* V7Sn [No. 139]: DFT-PBEsol shear modulus of elasticity 55 GPa, Young's modulus E 151 GPa
* ScHf2N3(10-12) surface [No. 164], slab: large: RPBE energy of fluorine adsorption with the revised Perdew–Burke–Ernzerhof (RPBE) functional -2.44 eV
* MnHf14ZrO32 [No. 1]: DFT-r2SCAN shear modulus of elasticity 100 GPa, Young's modulus E 261 GPa
* PbGaO(BO3) [Pnma]: DFT-r2SCAN magnetic moment 0.00 μB per atom
* ErWC2 [No. 166]: DFT-r2SCAN enthalpy of formation -0.34 eV/atom
* Zr18B36C [No. 65], no spin: DFT-r2SCAN crystallographic density Dx 5.99 g/cm^3, cohesive energy (E_coh) 7.00 eV/atom, density of states at the Fermi level 0.104 per eV per atom
* Sm2Pd5Cu5(1 0 0) surface [No. 65]: DFT-r2SCAN γ_surf 1.45 J/m2
* wurtzite-stannite CZGS: DD-r2SCANH with spin-orbit coupling calculated band gap 1.88 eV; vs observed: band gap = 2.07 eV (wurtz-stannite, indirect, E parallel to a, extrapolated to 0 K, polarised optical absorption)
* LiMgSb(2 1 0) surface [No. 216]: DFT-r2SCAN γ_surf 0.33 J/m2
* Er3InSe2(0 1 0) surface [No. 71]: the study of adsorption in HSE06+D4 (starting from r2SCAN's structures) HSE06+D4 adsorption energy of hydrogen -0.45 eV
* AlTa2O6(1 1 0) surface [No. 136]: DFT-r2SCAN ionization energy 4.56 eV
* BaV4O9 [No. 13]: r2SCAN+U maximum local magnetic moment 0.78 Bohr magnetons, magnetization 0.00 T, lowest energy among non-FM spin configurations, referenced to FM -3 meV per magnetic atom
* Sc2Al3(1 1 0) surface [No. 43]: r2SCAN+rVV10 γ_surf 1.61 J/m2
* GeAs4Se8(1 0 0) surface [No. 216]: r2SCAN+rVV10 γ_surf 0.25 J/m2
* ZnBe2Se3 [Cc], Ir on Zn's site: the study of a defect in HSE06 (with r2SCAN's lattice and size correction) HSE06 donor charge transition level below the conduction band minimum 3.01 eV, acceptor transition level of the defect above the valence band maximum (HSE06) 2.24 eV, HSE06 ionization energy of the deepest defect level, measured from the nearer band edge 1.29 eV
* Bi(TeO3)I [P21/c]: r2SCAN+D4 magnetic moment 0.00 μB per atom
* BaTi5O11 (barium pentatitanate) [No. 14]: DFT-r2SCAN STH level depth 1.73 eV, self-trapped hole (STH) binding energy 0.634 eV
* SrCa3O4 [No. 221]: DFT-r2SCAN magnetic moment 0.00 μB per atom
* PbMg4Fe3P16O48 [P-1]: r2SCAN+U (remark: the magnetic order is undecided) maximum local magnetic moment 3.51 Bohr magnetons, magnetization 0.05 T, lowest energy among non-FM spin configurations, referenced to FM -1 meV per magnetic atom
* RbLaW2O8 (rubidium lanthanum tungstate) [No. 12]: DFT-HSE06 enthalpy of formation -2.57 eV/atom
* YNiGe [Pnma]: DFT-r2SCAN bulk elastic modulus 112 GPa
* SrIrGa3(1 0 0) surface [No. 107]: DFT-r2SCAN work function Φ 3.58 eV
* MgHg2Cd2Se5 [No. 119], Li_{i} defect: a hydrogen-like model (on r2SCAN+rVV10's band mass) (remark: a hydrogen-like estimate) EC − ED 0.01 eV, deepest defect energy level (above the VBM or below the CBM, whichever is closer) 0.01 eV
* ZnTi6N4 [No. 63]: DFT-r2SCAN magnetic moment 0.00 μB per atom